Calculated properties

crystal  symmetry  system  method  remark  result
gas-phase dissociative electron attachment e⁻ + WCp(CO)2 → W(CO)2 + Cp⁻  -  -  ωB97M-V//ωB97X-D3(BJ)  not checked against measurements; a ground state's spin is unsure  thermodynamic threshold (T = 0 K) 3.27 eV
gas-phase dissociative ionization e⁻ + TeHMe → TeH + CH3⁺ + 2 e⁻  -  -  PBE0-D3(BJ)//ωB97X-D3(BJ)  not checked against measurements  thermodynamic threshold (T = 0 K) 12.19 eV
amorphous Al2O3 with 7.2 OH/nm²  -  reaction Ru(cymene)(chd) → Ru(cymene)* + chd (Ru(cymene)(chd) = (1,3-cyclohexadiene)(p-cymene)ruthenium), 1.11 nm² periodic slab model  r2SCAN+rVV10  this method missed its lab check on barriers; a lower path may exist; crowded by its periodic images; one patch of a glass that a learned potential made; the products lie above the transition state; the saddle may be that of another motion; the slab has a lower form  saddle-point energy relative to the isolated reactants 0.16 eV
SiO2(101) surface (α-cristobalite) bearing 4.9 OH/nm² as single silanols  -  reaction O-Si(nPr)Cl2* + H → O-Si(nPr)Cl* + HCl (ligand's removal by a hydrogen atom; following O-H* + Si(nPr)Cl3 → O-Si(nPr)Cl2* + HCl; the grafted Si is bonded to one O of the surface), 1.63 nm² simulation cell  ωB97M-V//r2SCAN+rVV10  not checked against measurements  Ea (relative to the adsorbed state) 0.95 eV; energy of the transition state above the separated reactants 0.98 eV; reverse reaction barrier relative to the adsorbed product state 0.71 eV; effective energy barrier including the desorption step (largest climb from any state to any later state) 0.98 eV
RhSi  Pnma  0.2 at% Si above stoichiometry  RPBE + dilute-defect thermodynamics  the same calculation in r2SCAN missed its lab check on diffusion in compounds  total effective barrier to diffusion via V_Si in the a direction at 300 °C, formation and migration included 4.87 eV
Cl on the Ni site at the (111) twin boundary in MnP-type NiSi  -  2.63 solutes per nm² of boundary  r2SCAN meta-GGA  -  shortest Cl–Si interatomic distance 2.31 Å; shortest Cl–Ni interatomic distance 2.32 Å; Cl solute Bader net charge -0.83 e; increase in normal expansion over the pure, solute-free grain boundary 0.38 Å
*AlCl2 → *AlCl + *Cl over Rh(211)  -  -  rev-vdW-DF2  -  Al–Cl distance in the transition state, breaking bond 2.64 Å; magnitude of the imaginary vibrational wavenumber at the saddle point, slab kept rigid 26 cm⁻¹; net QTAIM charge on the adsorbate in the transition state 0.77 e; ΔE_ZPE‡ for the forward reaction 0.00 eV
ZnInGaO4  R3m  platinum dopant on a zinc site, ordered cell, 1 × 10²⁰ defects per cm³, each with charge +2 and 2 unpaired electrons, no phonon scattering by free carriers  PBEsol (partly with r2SCAN force constants) + T-matrix and Boltzmann transport  the same calculation in r2SCAN missed its lab check on dopants that give free carriers; the defect's scattering is probably a little low; leaves out scattering by the defect's spin or reorientation; the real, disordered material conducts heat much less well  average inverse relaxation time for phonon-defect scattering at 0.5 THz (force-constant change ΔK only) 0.22 ns⁻¹; average inverse relaxation time for phonon-defect scattering at 1 THz (force-constant change ΔK only) 5.2 ns⁻¹; average inverse relaxation time for phonon-defect scattering at 1.5 THz (force-constant change ΔK only) 120 ns⁻¹; average inverse relaxation time for phonon-defect scattering at 2 THz (force-constant change ΔK only) 130 ns⁻¹; average inverse relaxation time for phonon-defect scattering at 3 THz (force-constant change ΔK only) 69 ns⁻¹; average inverse relaxation time for phonon-defect scattering at 4 THz (force-constant change ΔK only) 55 ns⁻¹